We ran r²SCAN+rVV10 on PbSe (space group P6₃mc) and found that its avg. Bader charge (Pb) is 0.93 e and its avg. Bader charge (Se) is -0.93 e.
We ran r²SCAN+rVV10 shifted to the HSE06 gap on Ag₂HgSeCl₂ (space group Cmc2₁) and found that its zero-frequency electronic refractive index is 2.30, its electronic dielectric constant is 5.29, its index of refraction n for 589 nm light is 2.44, its optical anisotropy Δn in the long-wavelength limit is 0.101, its optical anisotropy Δn (589 nm) is 0.125 and its direct absorption onset at α = 1 μm⁻¹ is 2.67 eV.
We ran r²SCAN+rVV10 on Cu₂AlGeTe₄ (space group I4̄2m) and found that its DOS at EF with SOC is 0.35 per eV per atom.
We ran r²SCAN on MnPd₅Au₂ (space group I4/mmm) and found that its maximum integrated spin magnetization within an atomic sphere is 4.31 μB.
When KAlPH (space group P63mc) is calculated with r²SCAN, the Al–H nearest-neighbor distance is 1.66 Å, the Al–P nearest-neighbor distance is 2.39 Å and the K–H nearest-neighbor distance is 2.59 Å.
We ran r²SCAN on Lu5Si3C (space group P63/mcm) and found that its ρ is 8.94 g/cc.
We ran r²SCAN+rVV10 on AuInSi₂Te₆ (space group C2/c) and found that its Si–Te nearest-neighbor distance is 2.49 Å, its Au–Te nearest-neighbor distance is 2.59 Å and its In–Te nearest-neighbor distance is 2.84 Å.
We ran r²SCAN+rVV10 shifted to the HSE06 gap on CsMgSb (space group P4/nmm) and found that its zero-frequency electronic refractive index is 2.70, its electronic dielectric constant is 7.31, its index of refraction n for 589 nm light is 3.21, its optical anisotropy Δn in the long-wavelength limit is 0.108, its optical anisotropy Δn (589 nm) is 0.274 and its direct absorption onset at α = 1 μm⁻¹ is 1.97 eV.